Compound  Space group  System  Theory  Electron affinity (EA) [eV]
tetragonal Pb<sub>4</sub>SnTe<sub>5</sub> (110)  I4/mmm, No. 139  film thickness 9.6 Å  r2SCAN+rVV10  3.67
tetragonal CaLa<sub>2</sub>ThN<sub>4</sub> (100)  I4/mmm, No. 139  film thickness 10.2 Å  r2SCAN  1.42
MgPb3S2Se2  R3m  (11-20) surface, 6.2 Å film  r2SCAN  3.84
Sr2SbSnP  P21/m  (010) surface, 17.6 Å film  r2SCAN+SOC  3.44